Calculated properties

Calculations on RuYP [Pnma] with BEEF-vdW yield a volume per atom of 17 Å³ per atom.